chalcopyrite CuBSe2 [I-42d], Ir substituting for Cu, 1 in 8 | MACE-MPA-0 (machine-learned potential) | energy of substitution: 2.07 eV
YRu2CP [Cmcm], (100) surface, thickness t = 5.6 Å | SOGGA | vacuum work function: 4.04 eV
Ti4WC4N [R-3m], neutral N antisite on the C site (next to 3 Ti and 3 W), periodic cell with 40 atoms | r²SCAN+SOC | density of states within about 0.4 eV of the Fermi energy: 0.269 states/eV per atom
HgZnTe2 [Pna21], (100) surface, 3.8 Å film | DFT-HSE06 | average distance from each atom to its closest neighbor: 2.640 Å | separation of the film's two opposite outermost atomic planes: 2.108 Å | smallest interatomic separation: 2.596 Å
Li2CaAg2As2 [R-3m] | DFT-HSE06 (remark: doubtful: it includes the strain energy of another functional's geometry) | E_f: -0.70 eV atom⁻¹
Nb2MoCN2 [P3m1], Hf at the Nb position (next to 3 C and 3 N), 1 of 8 replaced | DFT-r2SCAN | lattice parameter a: 2.949 Å | lattice parameter c: 8.611 Å | ⟨d⟩ from the doped site to its 6 NNs: 2.290 Å | change in average atomic volume: 0.800 %
BaIn2Sb [P4mm], neutral Sb vacancy defect, periodic cell with 32 atoms | HSE12s | density of states within about 0.4 eV of the Fermi energy: 0.307 states/eV per atom
FePdTe4 [P2/m] | SevenNet-0 (machine-learned potential) | volume per atom: 24.6 Å3/atom
Cd5S2Se3 [I-4m2], neutral S vacancy defect, 30-atom simulation cell, with respect to the elemental phases | DFT-r2SCAN | energy of formation: 3.12 eV
Sc5Fe [C2/m], (100) surface, 15.3 Å film | DFT-HSE06 | theoretical energy gap: 0.00 eV
Sc2Ga2Al [P4/mbm], neutral Al vacancy defect, 30-atom simulation cell, with respect to the elemental phases | MS-B86bl (remark: doubtful: it includes the strain energy of another functional's geometry) | energy of formation: 2.05 eV
Cr2MnZnF8 [C2/m], (100) surface, thickness t = 10.2 Å | DFT-PBEsol (remark: not the ground state) | largest local spin magnetic moment μ_spin: 4.293 Bohr magnetons
As4Te3S3 [Cm] | r²SCAN+D4 (remark: doubtful: it includes the strain energy of another functional's geometry) | energy relative to the composition-weighted average of As2Te3 and As2S3 in their C2/m forms: 20.58 meV atom⁻¹
Ba4In2Te3Se5 [P1] | AM05 (remark: doubtful: it includes the strain energy of another functional's geometry) | E_f: -1.25 eV atom⁻¹
Hf19TiN8 [P1] | AM05 | density of states within about 0.4 eV of the Fermi energy: 0.591 states/eV per atom
KRhTe2 [P-3m1], (10-10) surface, 7.1 Å film | PET-OMAD-S (machine-learned potential) | γ_surf: 0.47 J/m^2